Simulation summary

Formula; Symmetry; Method; Result
Na2MgSe2; Ibam, #72; r2SCAN+rVV10; volume 24.9 Å³ per atom
Na8UO6; R-3, #148; DFT-HSE06; calculated band gap with spin-orbit coupling 0.00 eV
Ca2MgSe3; Immm, #71; DFT-r2SCAN; "gap slope with pressure -40.8 meV/GPa; calculated gap slope with log volume 2.26 eV; calculated least direct gap slope with log volume -4.30 eV; hydrostatic bulk modulus 55.4 GPa"
Sm2Mn3Cu9P7; P-6, #174; DFT-r2SCAN; "nearest neighbours (Cu–P) 2.34 Å; nearest neighbours (Mn–P) 2.48 Å; nearest neighbours (Sm–P) 2.92 Å"
ZrMnSb2; P-3m1; DFT-r2SCAN; "field gradient Vzz (Zr) -5.64 ×10²¹ V/m²; field gradient's asymmetry (Zr) 0.00; quadrupole coupling size (Zr) 24.0 MHz; highest NQR line (Zr) 7.20 MHz; field gradient Vzz (Mn) -2.89 ×10²¹ V/m²; field gradient's asymmetry (Mn) 0.00"
Na2AgP2O7; C2/c, #15; DFT-r2SCAN; calculated least direct gap 0.96 eV
Sr6HoSc(BO3)6; R-3, #148; r2SCAN shifted to the HSE06 gap; "refractive index at long wavelengths 1.72; electronic permittivity 2.95; refractive index at 589 nm 1.74; birefringence at long wavelengths 0.012; birefringence at 589 nm 0.013; Abbe number 63"
Fr2AgAmBr6; Fm-3m; r2SCAN+rVV10; net magnetic moment 0.00 μB per atom
Rb2SnO2; P212121; DFT-r2SCAN; "elastic constant (C11) 47.6 GPa; elastic constant (C12) 11.2 GPa; elastic constant (C13) 5.0 GPa; elastic constant (C22) 42.0 GPa; elastic constant (C23) 8.9 GPa; elastic constant (C33) 37.7 GPa"
Y12MgCo6; Im-3, #204; DFT-r2SCAN; "site moments (Y) -0.14 μB; site moments (Mg) -0.17 μB; site moments (Co) 1.02 μB"
PtCu4; I4/m; DFT-r2SCAN; states at the Fermi level 0.31 per eV per atom
TlV2Cl8; C2/m; r2SCAN+U+rVV10; states at the Fermi level 0.47 per eV per atom
La4SiTeS2; P2/m; r2SCAN+rVV10; resistivity times mean free path along worst axis 32.4 ×10⁻¹⁶ Ω m²
Ti6ZnAl5; Cmmm, #65; DFT-r2SCAN; net magnetic moment 0.00 μB per atom
alpha-Rb2Te; -; r2SCAN+rVV10; "electron mass (along c) 0.26 m_e; electron mass (along b) 0.28 m_e; electron mass (along a) 0.28 m_e"
ordered W1.5Mo1.5B2; Amm2, #38; DFT-r2SCAN; bulk modulus 332 GPa
A15 V3Pt; -; DFT-r2SCAN; states at the Fermi level 1.03 per eV per atom
AgHfTeO6; C2/c; DFT-r2SCAN; "gap slope with pressure 6.3 meV/GPa; calculated gap slope with log volume -0.41 eV; calculated least direct gap slope with log volume -0.85 eV; log moment slope with log volume -0.01; hydrostatic bulk modulus 65.4 GPa"
Sr2MgIn3; Fmmm; DFT-r2SCAN; "unscreened plasma energy of free electrons 2.96 eV; least unscreened plasma energy over polarisations 2.38 eV; lowest plasmon 10.64 eV; plasmonic quality −ε1/ε2 at 633 nm 0.48; sunlight absorbed by an opaque piece 38 %; daylight through a 10 nm film 29 %"
gamma2-AuZn3; -; DFT-r2SCAN; "field gradient Vzz (Zn) -3.68 ×10²¹ V/m²; field gradient's asymmetry (Zn) 0.64; quadrupole coupling size (Zn) 10.9 MHz; highest NQR line (Zn) 3.05 MHz"
Sc4Ru7Si6; Im-3m; DFT-r2SCAN; states at the Fermi level 0.60 per eV per atom
K4PH; C2/c, #15; r2SCAN+rVV10 shifted to the HSE06 gap; "refractive index at 589 nm (at 9° from a) 2.19; refractive index at 589 nm (along b) 1.94; refractive index at 589 nm (nearly perpendicular to the ab plane) 2.43"
Cd2Br3F; C2/m; r2SCAN+rVV10; "nearest neighbours (Cd–F) 2.24 Å; nearest neighbours (Cd–Br) 2.70 Å"
CaNi5In7; Imm2, #44; DFT-r2SCAN; calculated band gap 0.00 eV